DFT results

Compound, Symmetry, Functional, ωp [eV], √⟨v_F²⟩ [×10⁵ m/s], Electrical resistivity times electron MFP [×10⁻¹⁶ Ω m²], Smallest intraband plasma frequency [eV], Largest intraband plasma frequency [eV], ρ × λ (best axis) [×10⁻¹⁶ Ω m²]
Cu₂HoSi₂, I4/mmm, DFT-r2SCAN, 5.01, 7.95, 16.2, 4.90, 5.07, 14.6
RuPuAsH₂, Cmcm, DFT-r2SCAN, 2.54, 2.39, 26.3, 1.33, 3.03, 18.8
La4CN, P2/m, r²SCAN+rVV10, 2.85, 3.64, 23.6, 2.40, 3.24, 19.5
ZnAuCa, Imm2, DFT-r2SCAN, 4.96, 6.33, 14.4, 3.69, 5.77, 11.4